First-principles data

| crystal | system | functional | remark | critical defect density n_c for a 10% loss of lattice thermal conductivity (LTC) at 300 K [cm⁻³] | critical defect density n_c for a 50% loss of lattice thermal conductivity (LTC) at 300 K [cm⁻³] |
|---|---|---|---|---|---|
| 4H-SiC | carbon-site gallium, 4H, C(h) site, charge state +1, 2 unpaired electrons, free-carrier scattering neglected, directionally averaged | r2SCAN + T-matrix and Boltzmann transport | this method missed its lab check on dopants that give free carriers; the defect's scattering is probably a little low; leaves out scattering by the defect's spin or reorientation | 1.1e+18 | 2.7e+19 |